Calculated properties

Compound  Symmetry  Case  Functional  Remark  Surface energy per unit area [J m⁻²]
Sc-Ti-Zn compound Sc2TiZn3  #123  (101) slab, 12.3 Å thin film  DFT-LDA  doubtful: it includes the strain energy of another functional's geometry  1.9